Simulation summary

clean C54-TiSi2(001), Cl atom (in Cl3Ti; bonded to Ti, and to Ti of the surface; one of 3 alike) of reacted TiCl4 (split into Cl3Ti (on Si and Ti) and Cl (on Ti)), θ = 0.64 nm⁻² by r²SCAN on r²SCAN+rVV10 geometries (remark: the thin slab distorts; the surface is metastable, as it has a lower form; other products may be lower) => net Bader charge of the chlorine atom in the ground state -0.69 e, net Bader charge of the core-ionized chlorine atom, core-hole charge included -0.07 e, Bader electron gain ΔN of the adsorbate in response to core ionization (overestimates the transferred charge) 0.60, spread of initial-state Cl 2p3/2 binding-energy shifts over like sites (maximum minus minimum) 0.35 eV
OH-terminated m-HfO2(-111) (terminal OH: 2.3 nm⁻², bridging OH: 2.3 nm⁻²), C atom (in C3H9HfNO; bonded to 3 H and C) of the adsorbed product of the step (O)2Hf(NEtMe)2* + H2O → (O)2Hf(NEtMe)(OH)* + HNEtMe (earlier: Hf(NEtMe)4 binds at O-H and loses NEtMe as HNEtMe, then the grafted group loses NEtMe as HNEtMe to another O-H), θ = 0.76 nm⁻² by r²SCAN ΔSCF on r²SCAN+rVV10 geometries (remark: not checked against measurements; the product may have lower forms) => C 1s binding energy shift relative to C bonded to 3 H and one C in gas-phase Hf(NEtMe)4 0.05 eV, initial-state part of the C 1s shift (relative to C bonded to 3 H and C in gaseous Hf(NEtMe)4) 0.92 eV, final-state (screening) part of the C 1s shift (relative to C bonded to 3 H and C in gaseous Hf(NEtMe)4) -0.87 eV
gaseous Ta(NH2NH)Br4 by ωB97X-D3(BJ) => μ 6.77 D
gas-phase dissociation SnH(NMe2) → Sn(NMe2) + H by ωB97M-V//ωB97X-D3(BJ) (remark: not checked against measurements) => ΔE_diss(0 K) 2.72 eV
CH2NH adsorbed on the Ru (10-15) facet by r²SCAN+rVV10//rev-vdW-DF2 (remark: the same calculation in rev-vdW-DF2 missed its lab check on binding energies) => adsorption Gibbs free energy ΔG_ads(T, p) at T = 200 °C and p = 10 Pa, harmonic approximation -1.29 eV, adsorption Gibbs free energy ΔG_ads(T, p) at T = 300 °C and p = 10 Pa, harmonic approximation -1.03 eV, adsorption Gibbs free energy ΔG_ads(T, p) at T = 400 °C and p = 10 Pa, harmonic approximation -0.77 eV
Ir(CH2CHCH2)(CH2CCH2) adsorbed on Ir(111) by rev-vdW-DF2 => minimum Ir-Ir bond length between adsorbate and surface 2.51 Å, nearest surface Ir distance from adsorbate C 2.02 Å, longest Ir-C bond length in the adsorbate 2.20 Å, d_max(C-C) within the adsorbate 1.49 Å
non-crystalline Si3N4 with 4.3 surface NH2 and 4.3 surface NH per square nanometer, reaction N-H* + HfCp(NMe2)3 → N-Hf(C5H5)(NMe2)2* + HNMe2 (HfCp(NMe2)3 = (cyclopentadienyl)tris(dimethylamido)hafnium) at a full inhibitor layer of CF3COOH (bound by CF3COOH + NH2* → C2O2F3* + NH3; 3.4 per nm²), less one molecule per cell,, supercell area of 1.16 nm² by r²SCAN+rVV10 (remark: an unconfirmed saddle; one patch of a glass that a learned potential made; the slab has a lower form) => Bader charge of the reacting H atom at the transition state 0.43 e, Bader charge of the reacting Hf atom at the transition state 2.39 e
gas-phase formation of MoO2(NH2NH)Br and HBr from MoO2Br2 and N2H4 by protonolysis by ωB97X-D3(BJ) => d(Mo-Br) for the reacting bond of reactant 1 2.38 Å, Mo-Br Mayer BO (reacting bond, reactant 1) 1.03, Hirshfeld charge of Mo in the first reactant 0.83 e, length of the reacting H–N bond in the second reactant 1.02 Å, MBO of the reacting H–N bond in reactant 2 0.99
bare TiN(100), C atom (bonded to 3 H and C) of intact adsorbed Si(nPr)Cl3, coverage 0.86 per nm² by RPBE ΔSCF on r²SCAN+rVV10 geometries (remark: not checked against measurements; at best metastable, as a reacted form is lower; a bond of the surface opens; the hole is probably overscreened in this small cell) => core-level C 1s binding-energy shift (relative to C bonded to 3 H and C in gaseous Si(nPr)Cl3, after adding the adsorbate-free surface's work function) -2.16 eV
non-crystalline In–Ga–Zn oxide with [In]:[Ga]:[Zn] = 4:2:3, O atom (bonded to 1 In and 2 Ga; 3.81 Å from the defect) at an O vacancy holding one H (charge -1; as H on metal; the missing O was bonded to 3 In; nearest metals In at 1.7 Å, In at 2.1 Å, In at 2.3 Å, Ga at 3.0 Å and Zn at 3.1 Å) by LAK on r²SCAN geometries (remark: such values missed their lab check; a learned potential made the glass; it may ionize in a larger cell; metals trap two of the electrons, and in HSE06 such forms are almost never as stable as charge +1) => oxygen-17 quadrupolar coupling C_Q 4.74 MHz
WBr5(ads) → WBr4(ads) + Br(ads) on Si-terminated tetragonal WSi2(112) by harmonic transition-state theory on optB88-vdW//rev-vdW-DF2 (remark: the same calculation in rev-vdW-DF2 missed its lab check on barriers; the barrier may be too low, as DFT didn't follow the whole path) => log10(kf/s⁻¹) at 200 °C 11.7, log10(kf/s⁻¹) at 300 °C 11.9, log10(kf/s⁻¹) at 400 °C 12.0, reactive sticking coefficient at 300 °C (log10) 0.0
HfF4 adsorbed on bare α-MoO3(010), coverage 0.77 per nm², intact by r²SCAN+rVV10 => minimum Hf-O distance between adsorbate Hf and surface O 2.47 Å, largest adsorption-induced change in Hf-F bond length 0.045 Å
the gas-phase reaction Al(C2H5)2(EtCp) → Al(C2H5)2(CH3) + cyclo[C(CH2)CHCHCHCH] by optB88-vdW//PBE0-D3(BJ) (remark: the same calculation in ωB97M-V missed its lab check on main-group barriers; a bond opens before this saddle, over an unknown barrier) => one-step enthalpy of activation, 298 K 154.5 kJ/mol
substrate-free ZrO2 film with a thickness of 8 cation layers, cut parallel to the (011) plane of the polar Pca21 crystal, polar axis [001], adsorbates: Cl⁻ (positive face) and H⁺ (negative face), 1 each per 38 Å² by LDA on r²SCAN+rVV10 geometries (remark: not checked against measurements; rough, as the bare film leaves this phase) => energy of reaction of the pristine film with HCl, per charge pair formed on its faces (negative if exothermic) -1.403 eV
H2CO3 in water, singlet, protonated at O ×2; ligand, in any protonation state: carbonate by B3LYP-D4/C-PCM with no outer waters => highest vibrational wavenumber in the harmonic approximation 3724 cm⁻¹
tetragonal P42/nmc HfO2 with Ca and Nb substituting 3.12% and 6.25% of the cations, respectively, fully relaxed, single Hf29Nb2CaO64 SQS by r2SCAN (remark: not checked against measurements; the tetragonal cell is distorted, and is tetragonal only on average) => theoretical band gap (counting any defect levels) 3.74 eV